Simulation summary

LuOF (R-3m), (0001) surface, 18.6 Å film
functional: r²SCAN
average nearest-neighbor distance ⟨d<sub>NN</sub>⟩: 2.265 Å
film thickness t from the outermost nuclear positions: 16.91 Å
separation of the closest pair of atoms: 2.221 Å